orthorhombic lead zirconate, Na_{Pb} defect, 4h site, CN = 8 (O), d_avg = 2.73 Å
functional: DFT-r2SCAN
r_min(Na–O), charge state q = -1: 2.53 Å
Δr(Na) from the lattice site, q = -1: 0.08 Å

orthorhombic MgZnO2 (magnesium zinc oxide) (space group Pmc21), Na_{i} defect, chemically ordered alloy
functional: DFT-r2SCAN
r_min(Na–O), charge state q = +1: 2.17 Å